crystal; system; theory; remark; log10 of the net rate per site in s⁻¹, ignoring competing reactions (150 °C); log10 of the net rate per site in s⁻¹, ignoring competing reactions (250 °C); log10 of the net rate per site in s⁻¹, ignoring competing reactions (350 °C)
bare W(110); "reaction Ru(EtCp)2 → C14H17Ru* + H* (by C-H scission; Ru(EtCp)2 = bis(ethylcyclopentadienyl)ruthenium) at a full inhibitor layer of bis(dimethylamino)dimethylsilane (bound by SiMe2(NMe2)2 → SiC4H12N* + C2H6N*; 1.3 per nm²), 1.48 nm² cell, gas at 10 Pa"; transition-state theory on optB88-vdW//r²SCAN+rVV10; "not checked against measurements; an unconfirmed saddle; assumes that the H is carried off; the inhibitors move aside, over an unknown barrier; with estimated vibrations"; -6.8; -5.9; -5.2